Simulation summary

an O vacancy near the interface of monoclinic HfO2(001) on amorphous SiO2, 3.5 Å into the monoclinic HfO2 from interface 2, at a site bonded to 3 Hf | HSE06 (remark: one site in one model; this method missed its lab check) | transition level above valence band of amorphous SiO2 (-1/-2) 6.04 eV | transition level below conduction band of amorphous SiO2 (-1/-2) 1.43 eV
pair of neutral H and Ne atoms in vacuum, most stable electronic state found, E = 0 for the dissociated atoms | scalar-relativistic r²SCAN (remark: not checked against measurements) | interaction energy (1.2 Å apart) 1.830 eV | interaction energy (1.3 Å apart) 1.341 eV | interaction energy (1.4 Å apart) 0.975 eV | interaction energy (1.5 Å apart) 0.703 eV | interaction energy (1.6 Å apart) 0.503 eV | interaction energy (1.8 Å apart) 0.250 eV
free-standing puckered GeS ML with Zn at one Ge site | r²SCAN+rVV10 (remark: a lower bound, as the guest's own compounds aren't counted; not checked against measurements) | formation energy when neutral (Ge-rich, with Zn from hcp Zn) -0.64 eV | formation energy when neutral (S-rich, with Zn from hcp Zn) -0.96 eV
HF-mediated In–O bond scission in the In2O3 model cluster In(OH)F(H2O)-OIn(OH)2(H2O) in water, 3 additional explicit H₂O, etchant at 1 mol L⁻¹, path starting with binding of the new group at the metal center | LC-ωPBE-D3(BJ)/SMD//B3LYP-D4 (remark: this method missed its lab check; the metal has fewer neighbors than in many solids, so may react far more easily than its film; the metal may hold too few waters; ωB97M-V's barriers on metals are below measured ones; forms with a further bridge, which can be much lower, were left out) | Gibbs energy barrier at 25 °C (largest rise from the reactants or any minimum reached first) 41.8 kJ/mol | log10 of the Eyring rate per bond in s⁻¹ (25 °C, 1 mol/L of etchant) 5.5
bare (0001) face of ruthenium, reaction Ru(chd)(CO)3 → C9H7O3Ru* + H* (by C-H scission; Ru(chd)(CO)3 = tricarbonyl(1,3-cyclohexadiene)ruthenium) at a full inhibitor layer of acetic acid (bound by AcOH → C2H3O2* + ½ H2; 7.6 per nm²), less one molecule per cell,, 1.57 nm² of surface per supercell | r²SCAN+rVV10 | reacting C-H distance at the transition state 1.91 Å | reacting H-Ru distance at the transition state 1.75 Å | reacting C-Ru distance at the transition state 4.34 Å
bare (110) face of molybdenum, reaction Mo(cht)(CO)3 → Mo(cht)(CO)2* + CO* (Mo(cht)(CO)3 = tricarbonyl(cycloheptatriene)molybdenum) at a full inhibitor layer of acetylacetone (enol) (bound by Hacac → C5H7O2* + ½ H2; 3.3 per nm²), 1.54 nm² supercell, gas pressure 10 Pa | transition-state theory on optB88-vdW//r²SCAN+rVV10 (remark: not checked against measurements; from a constrained structure, not a true saddle; the final products' energy is unknown; with estimated vibrations) | log10 of the net rate per site in s⁻¹, ignoring competing reactions (150 °C) -39.4 | log10 of the net rate per site in s⁻¹, ignoring competing reactions (250 °C) -32.8 | log10 of the net rate per site in s⁻¹, ignoring competing reactions (350 °C) -28.2
a free-standing (001) film of 6 cation layers cut from θ (C2/m) Al2O3, indexed on a 11.8 × 2.9 × 5.6 Å cell, at +2% biaxial strain, bare | r²SCAN+rVV10 (remark: not checked against measurements; the k-mesh can miss a band edge) | electron affinity (from the bulk band edge, mean of both faces) 4.42 eV
carbon interstitial (C_i) in the vicinity of the SiO2–4H-SiC(1-100) interface, 1.1 Å into the amorphous SiO2 from interface 1, bonded to 1 C + 1 O at charge +2, bonded to 1 O + 2 Si at charge -2 | HSE06 (remark: one site in one model; this method missed its lab check) | isotropic C-13 hyperfine coupling of the atom with the most spin (charge state -1) 168.2 MHz
bismuth atom replacing sulfur in a free-standing 1T-HfS2 monolayer | rev-vdW-DF2 (remark: a lower bound, as the guest's own compounds aren't counted; not checked against measurements) | formation energy when neutral (Hf-rich, with Bi from solid Bi) 1.11 eV | formation energy when neutral (S-rich, with Bi from solid Bi) 3.47 eV
adsorbate-free Ir (111) facet, Cl atom (in Cl3OW; bonded to W) of reacted WOCl4 (split into Cl3OW (on Ir) and Cl (on Ir)), areal coverage of 0.98 per square nanometer | RPBE ΔSCF on r²SCAN+rVV10 geometries (remark: not checked against measurements; other products may be lower; a charge-transfer final state, so the main line may lie higher) | core-level Cl 2p3/2 binding-energy shift (relative to Cl bonded to W in gaseous WOCl4, after adding the adsorbate-free surface's work function) -2.07 eV
surface reaction Co(TMEDA)Cl2(ads) + Al(CH3)3(ads) → Co(TMEDA)Cl(ads) + Al(CH3)3Cl(ads) on CoAl(110) with Al/Co termination, tmeda: tetramethylethylenediamine | RPBE//rev-vdW-DF2 (remark: this method puts whole depositions too far uphill; may include the slab's own magnetism) | reaction energy (each species adsorbed separately) -0.54 eV
Se_S in free-standing monolayer 2H-WS2 | HSE06 | most stable charge with Fermi level in mid gap 0.00 e | only stable charge 0.00 e
amorphous Si3N4 with F and NH surface densities of 4.3 and 4.3 nm⁻², respectively, tricarbonyl(trimethylenemethane)ruthenium adsorbed, 1.16 nm² of surface per supercell | transition-state theory on ωB97M-V//r²SCAN+rVV10 (remark: not checked against measurements; one patch of a glass that a learned potential made; the slab has a lower form) | Arrhenius activation energy of molecular desorption (250 °C) 0.62 eV | log10 of the rate constant of molecular desorption in s⁻¹ (150 °C) 9.7 | log10 of the rate constant of molecular desorption in s⁻¹ (250 °C) 11.2 | log10 of the rate constant of molecular desorption in s⁻¹ (350 °C) 12.1 | log10 of the rate constant of molecular desorption in s⁻¹ (450 °C) 12.8
Co native oxide surface model: wurtzite CoO(0001), 5.7 OH/nm², all bridging, full inhibitor layer of aniline (bound by aniline + OH* → C6H6N* + H2O), supercell area 1.40 nm², surface density 3.6 molecules per nm² | r²SCAN+rVV10 (remark: this method missed its lab check on layers' densities and losses) | mean reaction energy per molecule 0.00 eV
amorphous InGaZnO4 (cooled at 270 K/ps), O atom (bonded to 1 In, 1 Ga and 1 Zn; 2.77 Å from the defect) at an O vacancy holding one H (charge +1; as H on metal; the missing O was bonded to 1 In, 1 Ga and 2 Zn; nearest metals Ga at 1.9 Å, Zn at 2.0 Å, In at 2.1 Å, Zn at 2.6 Å and Ga at 3.5 Å) | r2SCAN (remark: such values missed their lab check; a learned potential made the glass; the sign means little, as η is near 1) | quadrupole coupling C_Q of ¹⁷O 4.57 MHz | field-gradient asymmetry η 0.96
amorphous-phase GaF3, reaction Ga(hfac)2* + F* + Hhfac(g) → Ga(hfac)3* + HF(g) at a top Ga atom (originally bonded to 5 F), periodic surface cell, 1.39 nm² in area | RPBE//r²SCAN+rVV10 (remark: not checked against measurements; a state may be metastable; crowded by its periodic images; one site of one small amorphous model) | reaction energy of the ligand's uptake 2.85 eV